formula	system	theory	remark	apparent activation energy relative to the gas-phase reactant [eV]
surface reaction CH3CH2OH_ads → CH2CH2OH_ads + H_ads on Mo(110) with 10.7 × 10¹⁴ cm⁻² of preadsorbed O	1.12 nm² cell	optB88-vdW//rev-vdW-DF2	the same calculation in rev-vdW-DF2 missed its lab check on clean surfaces' barriers; the layer has a lower arrangement that the search missed; the layer rearranges into a higher form than its reference, and a lower one may exist; any barrier to entering the layer is left out	-0.11
reaction AlH(CH3)2* → AlH(CH3)* + CH3* on Al-terminated γ-TiAl(110) precovered with 10.2 CH3 per nm²	1.37 nm² cell	optB88-vdW//rev-vdW-DF2	the same calculation in rev-vdW-DF2 missed its lab check on clean surfaces' barriers; the layer has a lower arrangement that the search missed; the surface itself rearranges; the layer rearranges into a higher form than its reference, and a lower one may exist; may include a further rebuilding of the surface	2.47
surface reaction N2H4(ads) → 2 NH2(ads) on Ir(211) with NH preadsorbed at a coverage of 9.1 nm⁻²	1.09 nm² cell	rev-vdW-DF2	this method missed its lab check on clean surfaces' barriers; the barrier may be too high, as the path starts above the reactants' lowest state; the saddle has no imaginary mode on a rigid slab; the layer rearranges into a higher form than its reference, and a lower one may exist; the barrier may be too low, as DFT didn't follow the whole path; any barrier to entering the layer is left out	-0.21
Al(CH3CH(CH2)CH3)2(C5H5)_ads → Al(CH3CH(CH2)CH3)(C5H5)_ads + CH3CH(CH2)CH3_ads on the Al-terminated NiAl (100) surface	-	rev-vdW-DF2	this method missed its lab check	-2.21
the reaction CH3CH2OH* → CH3CHOH* + H* on Rh(111) precovered with 1.3 hfac per nm²	1.57 nm² cell, hfac: hexafluoroacetylacetonate	rev-vdW-DF2	this method missed its lab check on clean surfaces' barriers; any barrier to entering the layer is left out	-0.42
bond cleavage in HCHO* to yield CH2* and O* on Ru(0001) with an acetylacetonate adlayer of 2.5 ligands nm⁻²	1.59 nm² cell, acac: acetylacetonate	rev-vdW-DF2	this method missed its lab check on clean surfaces' barriers; the barrier may be too high, as the path starts above the reactants' lowest state; any barrier to entering the layer is left out	-0.40
elementary step MoF6* → MoF5* + F* on Mo3Si(110) (Si termination) with CH3 pre-adsorbed at 5.9 per nm²	1.35 nm² cell	r2SCAN+rVV10//rev-vdW-DF2	the same calculation in rev-vdW-DF2 missed its lab check on clean surfaces' barriers; the layer rearranges into a higher form than its reference, and a lower one may exist; any barrier to entering the layer is left out; DFT didn't follow the whole path	-1.60
SiCl4* → SiCl3* + Cl* elementary reaction on Si-terminated CoSi2 ((111) facet) with 3.4 cyclopentadienyl groups per nm² preadsorbed	1.49 nm² cell	RPBE//rev-vdW-DF2	the barrier may be too high, as the path starts above the reactants' lowest state; the surface itself rearranges; the layer rearranges into a higher form than its reference, and a lower one may exist; the search may have missed a lower arrangement of the layer; the barrier may be too low, as DFT didn't follow the whole path	2.32